{"compound": "Fe2Co3In", "space_group": "C2/m", "method": "DFT-PBEsol", "mean distance from the In site to its 14 nearest neighbours [Å]": 2.702}
{"compound": "Ni5AgCu4In2", "space_group": "Cm", "method": "DFT-r2SCAN", "mean distance from the In site to its 14 nearest neighbours [Å]": 2.733}